Simulation summary

Task: estimate the r2SCAN+U result for the (001) surface of aeschynite-type WCrYO₆ (terminated by a half layer of YO₂, with O beneath, from the bulk band edges).
Answer: E_vac − E_VBM 5.71 eV

Task: estimate the r2SCAN result for the (110) surface of lead(II) tellurite (P4₁) (terminated by a half layer of Pb₂Te₂, with O beneath, from the bulk band edges).
Answer: E_vac − E_VBM 5.37 eV